CaLaZnIn in F-43m, (110) surface, 5.3 Å film; DFT-LDA; D(E) averaged from about 0.2 eV below to about 0.2 eV above EF: 0.805 states/eV per atom
(11-20) rhombohedral AlPt6Ba2P surface in R-3m, 13.1 Å film; r2SCAN+SOC; D(E) averaged from about 0.2 eV below to about 0.2 eV above EF: 0.453 states/eV per atom
Rh2AgSn2 in P4/mbm; AM05; D(E) averaged from about 0.2 eV below to about 0.2 eV above EF: 0.384 states/eV per atom
(001) body-centered cubic Ta surface, 8.2 Å film; WC; D(E) averaged from about 0.2 eV below to about 0.2 eV above EF: 0.820 states/eV per atom
Nb4GaSb2 in I4/mcm, (101) surface, 6.7 Å film; GGA-PBEsol; D(E) averaged from about 0.2 eV below to about 0.2 eV above EF: 0.902 states/eV per atom
Ca2ScO3 in Immm; HSE; D(E) averaged from about 0.2 eV below to about 0.2 eV above EF: 0.229 states/eV per atom
Au3In2Sn, (010) film, about 8 Å thick (on the ordered crystal's own axes); r²SCAN (remark: doubtful); D(E) averaged from about 0.2 eV below to about 0.2 eV above EF: 0.434 states/eV per atom
(010) orthorhombic InCuAg4 surface in Amm2, 4.4 Å film; HSE; D(E) averaged from about 0.2 eV below to about 0.2 eV above EF: 0.358 states/eV per atom
AlAg5, (11-20) slab, about 9 Å thick ({110} on the underlying cubic axes), with Pd for the outermost Ag; GGA-PBEsol; D(E) averaged from about 0.2 eV below to about 0.2 eV above EF: 0.379 states/eV per atom
(100) tetragonal Pt2CoFe surface in I4/mmm, 3.8 Å film; GGA-PBEsol; D(E) averaged from about 0.2 eV below to about 0.2 eV above EF: 1.016 states/eV per atom; spin polarization around the Fermi energy: -64.02 %; maximum local spin moment: 3.152 Bohr magnetons
(100) tetragonal W6Ta surface in I4/mmm, 4.8 Å film; r²SCAN; D(E) averaged from about 0.2 eV below to about 0.2 eV above EF: 1.021 states/eV per atom
La2Pd2Sn in P4/mbm; r2SCAN+SOC; D(E) averaged from about 0.2 eV below to about 0.2 eV above EF: 0.601 states/eV per atom